Simulation summary

When a sheet of PbAt2 in P63mc (1 layer) is calculated with HISS+SOC, the electron affinity is 4.4 eV.
When the (010) In5PAs3Sb surface in Imm2 (t_film = 8.7 Å) is calculated with hybrid DFT (HSE06), the electron affinity is 3.8 eV.
We ran DFT-PBEsol on the (11-20) Ga3Al2N2As3 surface in R3m (t_film = 5.5 Å) and found that its electron affinity is 4.6 eV.
When the (110) PrCrO4 surface in I41/amd (t_film = 5.1 Å) is calculated with DFT (r2SCAN), the electron affinity is 4.7 eV.
When a 2D sheet of InGaSe2 in Imm2 (number of layers: 1) is calculated with DFT (LDA), the electron affinity is 4.3 eV.
When the (010) Rb2LiVS4 surface in Fddd (t_film = 6.5 Å) is calculated with HISS, the electron affinity is 2.7 eV.
We ran DFT (LDA) on a 2D sheet of AgCrP2S6 in P2/c (number of layers: 1) (remark: not the ground state) and found that its electron affinity is 5.1 eV.
When the (010) CdGeN2 surface in Pna21 (t_film = 6.9 Å) is calculated with HSEsol+SOC, the electron affinity is 4.2 eV.
We ran DFT-PBEsol on the (001) BaLa2SnO6 surface in P21/c (t_film = 8.7 Å) and found that its electron affinity is 1.2 eV.
We ran DFT (r2SCAN) on the (11-20) surface of HgZn3S3Te in P3m1 (6.0 Å film) and found that its electron affinity is 3.8 eV.
We ran WC on the (11-20) Al4PAs3 surface in P3m1 (t_film = 4.0 Å) and found that its electron affinity is 3.7 eV.
When the (100) In4AlP4As surface in I-4m2 (t_film = 8.3 Å) is calculated with DFT-PBEsol, the electron affinity is 4.1 eV.
When the (11-20) InAlAsSb surface in R3m (t_film = 8.6 Å) is calculated with hybrid DFT (HSE06), the electron affinity is 3.8 eV.
When the (110) monoclinic AlNbO4 surface in C2/m (t_film = 3.6 Å) is calculated with DFT-PBEsol, the electron affinity is 3.5 eV.
We ran hybrid DFT (HSE06) on a neutral Se vacancy in a sheet of HfSeHBr (36-atom cell) (remark: doubtful) and found that its electron affinity is 3.9 eV.
When the (001) TlMnCl3 surface in Pnma (t_film = 14.4 Å) is calculated with HSE12s, the electron affinity is 3.3 eV.
We ran sX-LDA on the (010) Ga2Al3AsSb4 surface in Cm (t_film = 8.6 Å) and found that its electron affinity is 4.2 eV.
We ran DFT-PBEsol on the (10-11) HfPt2O6 surface in P-31m (t_film = 12.5 Å) and found that its electron affinity is 5.8 eV.
We ran hybrid DFT (HSE06) on the neutral sulfur vacancy (next to 2 In and 1 Sc) in a sheet of ScInS3 (supercell of 20 atoms) (remark: doubtful) and found that its electron affinity is 4.7 eV.
When a 2D sheet of Re2SeTe3 in P-1 (number of layers: 1) is calculated with BEEF-vdW, the electron affinity is 4.0 eV.
We ran HSE06+D3 on a 2D sheet of HfSn3S5Se3 in Pm (number of layers: 1) and found that its electron affinity is 5.5 eV.
When the (110) Sr2AuSb surface in Fm-3m (t_film = 5.5 Å) is calculated with DFT (r2SCAN), the electron affinity is 2.6 eV.
When the (11-20) MgPbSe2 surface in R3m (t_film = 8.0 Å) is calculated with hybrid DFT (HSE06), the electron affinity is 2.8 eV.
When the (110) K3CrH6 surface in Fm-3m (t_film = 11.9 Å) is calculated with DFT-PBEsol, the electron affinity is 1.7 eV.
When the (11-20) surface of Li2BaCaP2 in P-3m1 (4.4 Å film) is calculated with SCAN+rVV10, the electron affinity is 2.2 eV.
When a sheet of orthorhombic SiAs2 in Pbam (3 layers) is calculated with TASK, the electron affinity is 3.4 eV.
We ran rVV10 on a 2D sheet of CaS2C2O6F6 in R-3 (2 monolayers) and found that its electron affinity is 1.8 eV.
We ran HISS on the (100) V2AgO6 surface in P-1 (t_film = 3.5 Å) and found that its electron affinity is 5.8 eV.
We ran hybrid DFT (HSE06) on the (11-20) CaBi2O6 surface in P-31m (t_film = 5.5 Å) and found that its electron affinity is 5.9 eV.
When a sheet of CaGe2As2 in R-3m (1 layer) is calculated with rVV10, the electron affinity is 3.7 eV.
We ran r²SCAN+D3(BJ) on a 2D sheet of Sn2SSe3 in Cm (2 monolayers) (remark: doubtful) and found that its electron affinity is 5.2 eV.
We ran DFT-PBEsol on the (11-20) surface of Al4NP3 in R3m (3.7 Å film) and found that its electron affinity is 3.7 eV.